| formula | space group | system | functional | remark | result |
|---|---|---|---|---|---|
| Hf2TiNi4Ge4 | Immm | neutral hafnium monovacancy, 33 atoms per supercell, pure elements as reference | LDA | doubtful: it includes the strain energy of another functional's geometry | defect formation enthalpy ΔHf 3.96 eV |
| Mg4NiCu2 | R-3m | - | OFR2 | - | density of states N(E) averaged over approximately EF ± 0.4 eV 0.389 states/eV per atom |
| (110) MgRuIrGe surface | F-43m | 6.4 Å thin film | MS1 | doubtful: it includes the strain energy of another functional's geometry | surface formation energy 1.89 J/m^2 |
| Zr3CoAl3Sn2 | P-62m | - | HSE06 | - | calculated Eg 0.00 eV |
| Co2NiCu | P3m1 | - | r²SCAN | without LO-TO splitting | maximum zone-center phonon frequency (no LO-TO splitting) 317 cm-1 |
| (101) CaZr4Zn5 surface | P4/mmm | 9.9 Å thin film | HSEsol | - | electron work function 3.66 eV |
| Y2PtSi3 | P6/mmm | cobalt replacing platinum, 1 in every 4 substituted | HSEsol | - | density of states N(E) averaged over approximately EF ± 0.4 eV 0.284 states/eV per atom |
| Sc3IrO | Cmcm | selenium replacing oxygen, 1 in every 6 substituted | optB88-vdW | - | density of states N(E) averaged over approximately EF ± 0.4 eV 0.747 states/eV per atom |
| Sn6Se5 | C2/m | - | r²SCAN | - | average distance from Se to its 6 nearest neighbors 3.009 Å |
| Mg9Si5 | P63/m | Mn substituting for Mg (4-fold site), 1 in 18 | HSE06 | - | energy of substitution 0.12 eV |
| Be6Mn8Si6O24SeS | P23 | - | LAK | not the ground state; doubtful: it includes the strain energy of another functional's geometry | formation energy -2.69 eV atom⁻¹ |
| MgCuSb | Pnma | Bi substituting for Sb, 1 in 16 | r2SCAN+D3(BJ)-ATM+SOC | doubtful: it includes the strain energy of another functional's geometry | energy of substitution 0.69 eV |
| ordered Ta1.5Nb0.5V3Si3 | Amm2 | lead replacing vanadium (14-fold site), 8.33% Pb substitution | r²SCAN | - | length of lattice vector a 4.930 Å; lattice constant b 12.81 Å; cell parameter along the c axis 7.287 Å; average distance from the dopant site to its 14 nearest neighbors 3.002 Å; relative change in mean atomic volume 2.501 % |
| (100) Na2ZnSiSe4 surface | I-4 | 10.0 Å thin film | HSE06 | - | calculated Eg 3.24 eV |
| La3GaO | P4/mmm | - | r²SCAN | - | length of lattice vector a 3.820 Å; cell parameter along the c axis 8.357 Å |
| LaNiO3 | R-3c | (11-20) surface, 10.8 Å film | AM05 | doubtful: it includes the strain energy of another functional's geometry | surface formation energy 1.27 J/m^2 |
| ordered Cs0.5Rb0.5HCl2 | I422 | - | HSE06 | - | length of lattice vector a 7.313 Å; cell parameter along the c axis 8.806 Å; ρ 2.554 g/cm3; mean nearest-neighbour (NN) spacing 2.052 Å; shortest interatomic distance 1.553 Å |
| tetragonal CrB | I41/amd | (100) surface, 4.3 Å film | r²SCAN | doubtful: it includes the strain energy of another functional's geometry | surface formation energy 3.88 J/m^2 |
| HfIr2Zn | Fm-3m | neutral hafnium monovacancy, cell size N_atoms = 32 | PBEsol | doubtful | density of states N(E) averaged over approximately EF ± 0.4 eV 0.322 states/eV per atom |
| ordered In0.5Ga0.5P0.25Sb0.75 | Amm2 | neutral antimony on the phosphorus site, 32 atoms per supercell, pure elements as reference | PBEsol | - | defect formation enthalpy ΔHf 0.00 eV |
| Hf2ZrNbN4 | Pmm2 | neutral niobium monovacancy, cell size N_atoms = 32 | HSE06 | - | density of states N(E) averaged over approximately EF ± 0.4 eV 0.237 states/eV per atom |
| Mg2WTeO8 | P2 | - | HSE06 | - | cell volume per atom 11.0 Å³/atom |
| Pt2AgSn4 | R-3m | aluminum replacing tin (4-fold site), 1 in every 16 substituted | PBEsol | - | energy of substitution -0.54 eV |
| ZrGe3 | Cmcm | - | PBEsol | - | cell volume per atom 17.9 Å³/atom |
| Sr2SiS4 | Ama2 | neutral silicon monovacancy, 28 atoms per supercell, pure elements as reference | HSE06 | - | defect formation enthalpy ΔHf 4.92 eV |
| (010) CaLaNiCu surface | Amm2 | 5.9 Å thin film | HSE06 | - | density of states N(E) averaged over approximately EF ± 0.2 eV 0.606 states/eV per atom |
| Sc4Rh7Ge6 | Im-3m | niobium replacing scandium, 1 in every 8 substituted | PBEsol | - | density of states N(E) averaged over approximately EF ± 0.4 eV 0.441 states/eV per atom |
| Li2ZnGeO4 | Pmn21 | neutral Ge vacancy, 32-atom cell, from the pure elements | HSE06 | doubtful: it includes the strain energy of another functional's geometry | defect formation enthalpy ΔHf 11.40 eV |
| NiSi2 | Fm-3m | manganese replacing silicon, 1 in every 16 substituted | PET-OMat-S (machine-learned potential) | - | energy of substitution 0.04 eV |
| Ti6ZnBi | P-6m2 | Pb substituting for Bi, 1 in 6 | HSE06 | - | energy of substitution 0.16 eV |
| CoPTe | P213 | (001) surface, 8.6 Å film | WC | doubtful: it includes the strain energy of another functional's geometry | surface formation energy 0.99 J/m^2 |
| La2C2N4ClF | Pm | - | AM05 | doubtful: the cell and its end members may not have kept one structure | mixing energy relative to LaCN2F and LaCN2Cl in the P21/m structure 41.42 meV/atom |